First-principles data

Compound	Symmetry	Functional	Bulk modulus [GPa]
Y3ScGaInN6	Cm	MACE-MPA-0 (machine-learned potential)	121
ScAlGa6O12	P1	SevenNet-0 (machine-learned potential)	149
ordered LiBa$_{0.5}$Ca$_{0.5}$H$_3$	Fm-3m	PBEsol	46
Mg-Al-Sn compound Mg$_6$AlSn	P-6m2	PET-MAD-S 1.6 (machine-learned potential)	44
Ta-Mo-Co compound Ta$_2$MoCo	Fm-3m	PBE	217
Pt2Ni5	R-3m	EAM (force field)	182
InGa3TeSe3	P3m1	PET-OMat-S+D3(BJ) (machine-learned potential)	28
Ti3Fe5	Im-3m	PBEsol	210